We ran TASK on a (001)-oriented surface of In2Sr3P4 in Pnnm, orthorhombic (8.6 Å thick layer) and found that its IP is 3.87 eV.
When Ga9In2Zn10Cu3La6 in P2, monoclinic (two solute atoms far from each other) is calculated with DFT (r2SCAN), the cell length a is 6.118 angstrom, the b is 10.60 angstrom, the unit cell dimension c is 9.650 angstrom and the shortest In···In pair distance d_min is 6.399 angstrom.